We ran r2SCAN + T-matrix and Boltzmann transport on Sb incorporated on the Si sublattice in 4H-SiC (space group P63mc) (4H polytype, Si(h) site, q = +1, no phonon-carrier scattering, directionally averaged) (remark: this method missed its lab check on dopants that give free carriers; the defect's scattering is probably a little low) and found that its threshold defect concentration (lowering the lattice thermal conductivity at 300 K by 10%) is 1.6e+18 cm⁻³ and its threshold defect concentration (lowering the lattice thermal conductivity at 300 K by 50%) is 4.7e+19 cm⁻³.